Calculated properties

Compound & System & Method & Remark & Diagonal component of the surface stress tensor along the 5.24 Å cell edge (tension positive) [N/m] & Surface stress in the in-plane direction orthogonal to the 5.24 Å edge of the surface cell (positive values tensile) [N/m] & Shear surface stress along the 5.24 Å cell edge (absolute value) [N/m] \\
\hline
a free-standing (001) film of 6 cation layers cut from antipolar orthorhombic (Pbca) Hf0.5Zr0.5O2 & indexed on a 10.0 × 5.2 × 5.1 Å cell, Hf and Zr in alternate planes, with 2 × (O replaced by 2 F) on each face per 53 Å² cell & r2SCAN+rVV10 & not checked against measurements & -0.22 & 0.75 & 0.01 \\